First-principles data

Task: estimate the vdW-DF3-opt1 result for neutral antisite Sn on the Si sublattice (SnSi) (site 4 of 5) in SnSi₄ in Cm, #8 (30-atom supercell, Sn-rich conditions) (remark: doubtful: it includes the strain energy of another functional's geometry).
Answer: ΔEf 0.49 eV

Q: What does SOGGA give for TiLu₂MgO₆ (010) in P2₁/c, #14 (thickness t = 8.3 Å)?
A: The computed bandgap is 3.18 eV.

Task: estimate the DFT (PBEsol) result for FrKScAgCl6 in F-43m (remark: doubtful).
Answer: conduction-band effective mass 2.51 mₑ

Q: What does DFT (PBEsol) give for a substitutional P impurity at the O site (PO) (site 1 of 7) in TaY₃O₇ in P1̄, #2 (1 of 28 replaced)?
A: The total spin magnetic moment of the cell is 1 μB and the largest local spin magnetic moment μ_spin is 0.447 μB.

Task: estimate the HSE12s result for a neutral Pd vacancy in Ti2PdSi2 in P4/mbm (30-atom cell).
Answer: electronic DOS in a window of about ±0.4 eV centered on the Fermi energy 0.434 states/eV per atom

Task: estimate the r2SCAN+SOC result for the (101) surface of Ta5W4Mo in P4/mmm (12.6 Å film) (remark: doubtful: it includes the strain energy of another functional's geometry).
Answer: surface energy 3.60 J/m²

Q: What does GAM give for Rh₃Ru (0001) in P6₃/mmc, #194 (thickness t = 4.3 Å) (remark: doubtful)?
A: The electronic DOS in a window of about ±0.2 eV centered on the Fermi energy is 2.046 states/eV per atom.

Q: What does PBEsol+D3 give for Mg substituting for In (next to 3 P and 1 Sb) in In2GaP2Sb in Cm (1 in 12) (remark: doubtful: it includes the strain energy of another functional's geometry)?
A: The energy of substitution is -0.50 eV.

Task: estimate the DFT (PBEsol) result for a substitutional Mo impurity at the Fe site (MoFe) (next to 8 Fe) in Fe₉Mn₇ in Pm3̄m, #221 (1 of 18 replaced).
Answer: electronic DOS in a window of about ±0.4 eV centered on the Fermi energy 1.270 states/eV per atom, degree of spin polarisation around EF 54.09 %, total spin magnetic moment of the cell 49 μB and largest local spin magnetic moment μ_spin 2.234 μB

Task: estimate the r2SCAN meta-GGA result for a substitutional Pt impurity at the vanadium site (Pt_{V}) in B-vanadia in C2/c, #15 (doped with 8.33% platinum).
Answer: a-axis length 11.96 Å, b-axis lattice constant 4.649 Å, lattice parameter c 5.309 Å, ⟨dNN⟩ (dopant site, 3-fold coordination) 1.938 Å and ΔV/V (per-atom volumes) 0.657 %

Q: What does r2SCAN+D3(BJ) give for Nb₃Te₄ in P6₃/m, #176?
A: The electronic DOS in a window of about ±0.4 eV centered on the Fermi energy is 0.412 states/eV per atom.

Q: What does SevenNet-l3i5 (machine-learned potential) give for Cu₂AgCd₃Mg₂ in C222, #21 (remark: doubtful: the cell and its end members may not have kept one structure)?
A: The formation energy referenced to the I4/mmm phases of MgAg₂Cu and MgCd₂Cu is -10.84 meV atom⁻¹.

Task: estimate the DFT (PBEsol) result for Pt₈W (001) in I4/mmm, #139 (thickness t = 7.8 Å).
Answer: surface energy 2.51 J/m²

Task: estimate the DFT-LDA result for Al₃CuNi₂Y₃ in P6̄2m, #189.
Answer: computed bandgap 0.00 eV

Q: What does r2SCAN+SOC give for a neutral missing Ga atom (VGa) (next to 2 N) in Al₄Ga₄N₅As₃ in Cm, #8 (supercell of 32 atoms)?
A: The electronic DOS in a window of about ±0.4 eV centered on the Fermi energy is 0.148 states/eV per atom.

Task: estimate the r2SCAN+D3(BJ)-ATM result for ThNa₂K₂O₄ (001) in C2/m, #12 (thickness t = 14.2 Å).
Answer: electron affinity (EA) 0.74 eV

Q: What does rVV10 give for a sheet of GeBiTe3 in P21/m (1 layer)?
A: The cleavage energy Ecl is 0.54 J/m².

Q: What does r2SCAN meta-GGA give for AlTa₂ (101) in I4/mcm, #140 (thickness t = 5.9 Å)?
A: The vacuum work function is 4.21 eV.

Q: What does DFT (PBEsol) give for Bi₂ScCa in R3̄m, #166?
A: The cell volume per atom is 29.3 Å^3/atom.

Q: What does r2SCAN meta-GGA give for trihafnium tetranitride (001) in C2/m, #12 (thickness t = 10.8 Å)?
A: The surface energy is 1.47 J/m².

Task: estimate the r2SCAN meta-GGA result for vanadium(II) sulfide (112̄0) in P6̄m2, #187 (thickness t = 9.3 Å) (remark: doubtful).
Answer: surface energy 0.96 J/m²

Task: estimate the HSE06 hybrid DFT result for Nb₅Ta₂ (0001) in R3̄m, #166 (thickness t = 19.9 Å).
Answer: electronic DOS in a window of about ±0.2 eV centered on the Fermi energy 1.009 states/eV per atom

Q: What does HSE06 hybrid DFT give for Pt substituting for Rh in HfIrRh2 in P4/mmm (1 in 16)?
A: The electronic DOS in a window of about ±0.4 eV centered on the Fermi energy is 0.518 states/eV per atom.

Task: estimate the DFT (PBEsol) result for AlNb₄C₂As (112̄0) in P6̄m2, #187 (thickness t = 4.8 Å).
Answer: computed bandgap 0.00 eV